Calculated properties

Crystal, Method, Remark, Result
F4̄3m CdS(110) grown on Fd3̄m CoCr₂O₄(110), r2SCAN+rVV10 with HSE06 band edges, -, hole barrier from CdS into CoCr₂O₄ -0.30 eV; electron barrier from CoCr₂O₄ into CdS -2.04 eV
R3̄m Ba₃As₂O₈(0001) grown on Pnma LaBO₃(011), r2SCAN+rVV10 with HSE06 band edges, -, hole barrier from Ba₃As₂O₈ into LaBO₃ 0.02 eV; electron barrier from LaBO₃ into Ba₃As₂O₈ -0.45 eV
P6₃/mmc AgAlO₂(101̄0) grown on I4̄2d AgGaTe₂(110), r2SCAN+rVV10 with HSE06 band edges, -, hole barrier from AgAlO₂ into AgGaTe₂ -1.78 eV; electron barrier from AgGaTe₂ into AgAlO₂ 0.04 eV
F4̄3m AlP(110) grown on Pnma GdAlO₃(001), r2SCAN+rVV10 with HSE06 band edges, 4f levels left out, hole barrier from AlP into GdAlO₃ 3.17 eV; electron barrier from GdAlO₃ into AlP -1.40 eV
Fm3̄m PbS(100) grown on Fd3̄m MgAl₂O₄(100), r2SCAN+rVV10 with HSE06 band edges, -, hole barrier from PbS into MgAl₂O₄ 4.26 eV
Ia3̄ Lu₂O₃(100) grown on I222 Ag₂BaSnSe₄(001), r2SCAN+rVV10 with HSE06 band edges, -, hole barrier from Lu₂O₃ into Ag₂BaSnSe₄ -3.00 eV; electron barrier from Ag₂BaSnSe₄ into Lu₂O₃ 1.85 eV
F-43m InAs(110) on I-42d CdSnAs2(110), r2SCAN+rVV10 with HSE06 band edges, not checked against measurements, hole barrier from InAs into CdSnAs₂ -0.06 eV; electron barrier from CdSnAs₂ into InAs 0.04 eV
F-43m CuBr(110) on F-43m AlP(110), r2SCAN+rVV10 with dielectric-dependent hybrid r2SCAN band edges, not checked against measurements, hole barrier from CuBr into AlP -0.07 eV; electron barrier from AlP into CuBr 0.05 eV
P-3m1 HfS2(0001) on Cmcm MgTi2O5(001), r2SCAN+rVV10 with HSE06 band edges, -, hole barrier from HfS₂ into MgTi₂O₅ -0.68 eV; electron barrier from MgTi₂O₅ into HfS₂ -3.28 eV
Fm3̄m Rb₂O(100) grown on P2/c ScTaO₄(111̄), r2SCAN+rVV10 with HSE06 band edges, -, hole barrier from Rb₂O into ScTaO₄ 4.73 eV; electron barrier from ScTaO₄ into Rb₂O 1.69 eV
F-43m BeTe(110) on I-42d CuAlSe2(110), r2SCAN+rVV10 with dielectric-dependent hybrid r2SCAN band edges, -, hole barrier from BeTe into CuAlSe₂ 0.46 eV
I4̄2d CdSiAs₂(110) grown on F4̄3m CuBr(110), r2SCAN+rVV10, this method missed its lab check, hole barrier from CdSiAs₂ into CuBr -0.38 eV; electron barrier from CuBr into CdSiAs₂ -0.13 eV
F4̄3m NbFeSb(110) grown on Fd3̄m ZnGa₂O₄(110), r2SCAN+rVV10 with HSE06 band edges, -, hole barrier from NbFeSb into ZnGa₂O₄ 3.21 eV; electron barrier from ZnGa₂O₄ into NbFeSb 0.05 eV
P2₁3 ZrOS(110) grown on Fd3̄m Mg₂GeO₄(110), r2SCAN+rVV10 with HSE06 band edges, -, hole barrier from ZrOS into Mg₂GeO₄ 2.03 eV; electron barrier from Mg₂GeO₄ into ZrOS 0.26 eV
P-31m PbSb2O6(10-12) on P63mc GaN(11-20), r2SCAN+rVV10 with HSE06 band edges, -, hole barrier from PbSb₂O₆ into GaN -1.31 eV; electron barrier from GaN into PbSb₂O₆ -1.30 eV
F-43m AlAs(110) on F-43m InP(110), hybrid DFT (HSE06), -, hole barrier from AlAs into InP -0.18 eV
P3̄m1 CaMg₂Sb₂(0001) grown on I4̄2d ZnGeP₂(110), r2SCAN+rVV10 with HSE06 band edges, -, hole barrier from CaMg₂Sb₂ into ZnGeP₂ 0.44 eV; electron barrier from ZnGeP₂ into CaMg₂Sb₂ -0.25 eV
P6̄2m SrP(101̄0) grown on F4̄3m CdS(110), r2SCAN+rVV10 with HSE06 band edges, -, hole barrier from SrP into CdS 2.00 eV; electron barrier from CdS into SrP 1.02 eV
C2/c Bi₂Se₃O₁₀(111̄) grown on F4̄3m ZnTe(110), r2SCAN+rVV10 with HSE06 band edges, -, hole barrier from Bi₂Se₃O₁₀ into ZnTe -2.79 eV
P4̄m2 InGaAs₂(100) [zincblende (110)] grown on F4̄3m GaAs(110), r2SCAN+rVV10 with dielectric-dependent hybrid r2SCAN band edges, not checked against measurements, hole barrier from InGaAs₂ into GaAs 0.16 eV; electron barrier from GaAs into InGaAs₂ -0.60 eV
"F4̄3m CdS(100) grown on I4̄2d CdGeAs₂(100), lattice match 3", r2SCAN+rVV10 with dielectric-dependent hybrid r2SCAN band edges, not checked against measurements, hole barrier from CdS into CdGeAs₂ -2.01 eV; electron barrier from CdGeAs₂ into CdS 0.14 eV
P6₃/m Sr₃GaN₃(0001) grown on R3̄m YOF(0001), r2SCAN+rVV10 with HSE06 band edges, -, hole barrier from Sr₃GaN₃ into YOF 3.29 eV; electron barrier from YOF into Sr₃GaN₃ -1.95 eV
I4̄2d MgSiAs₂(110) grown on I4̄2d ZnSnP₂(110), r2SCAN+rVV10 with dielectric-dependent hybrid r2SCAN band edges, this method missed its lab check, hole barrier from MgSiAs₂ into ZnSnP₂ -0.33 eV; electron barrier from ZnSnP₂ into MgSiAs₂ -0.13 eV
I-42d ZnSnP2(101) on I-42d ZnGeP2(101), r2SCAN+rVV10, not checked against measurements, hole barrier from ZnSnP₂ into ZnGeP₂ 0.05 eV; electron barrier from ZnGeP₂ into ZnSnP₂ -0.06 eV
Cc BiScO₃(010) grown on Fddd Ag₂SeO₄(011), r2SCAN+rVV10 with HSE06 band edges, -, hole barrier from BiScO₃ into Ag₂SeO₄ -0.27 eV; electron barrier from Ag₂SeO₄ into BiScO₃ 1.28 eV
Fm3̄m MgS(100) grown on F4̄3m AlP(100), r2SCAN+rVV10 with HSE06 band edges, -, hole barrier from MgS into AlP -1.31 eV; electron barrier from AlP into MgS 0.26 eV
P6₃/m PrBr₃(101̄0) grown on P4̄m2 InGaAs₂(100) [zincblende (110)], r2SCAN+rVV10 with HSE06 band edges, 4f levels left out, hole barrier from PrBr₃ into InGaAs₂ -2.75 eV; electron barrier from InGaAs₂ into PrBr₃ 1.00 eV
Fm-3m SrF2(111) on I4/mmm Ba2SnO4(001), r2SCAN+rVV10 with HSE06 band edges, -, hole barrier from SrF₂ into Ba₂SnO₄ -4.12 eV; electron barrier from Ba₂SnO₄ into SrF₂ 0.53 eV
I4/mmm Sr₃Ti₂O₇(001) grown on C2/c Bi₂Se₃O₁₀(100), r2SCAN+rVV10 with HSE06 band edges, -, hole barrier from Sr₃Ti₂O₇ into Bi₂Se₃O₁₀ 1.22 eV
I4₁/a SrWO₄(112) grown on Fm3̄m SrCl₂(110), r2SCAN+rVV10 with HSE06 band edges, -, hole barrier from SrWO₄ into SrCl₂ -0.96 eV; electron barrier from SrCl₂ into SrWO₄ -1.66 eV
I4̄2d AgGaTe₂(110) grown on F4̄3m GaSb(110), hybrid DFT (HSE06), not checked against measurements, hole barrier from AgGaTe₂ into GaSb -0.53 eV; electron barrier from GaSb into AgGaTe₂ -0.11 eV
I4̄2d SiO₂(110) grown on I4̄2d CuInS₂(101), r2SCAN+rVV10 with HSE06 band edges, -, hole barrier from SiO₂ into CuInS₂ -3.72 eV; electron barrier from CuInS₂ into SiO₂ 2.91 eV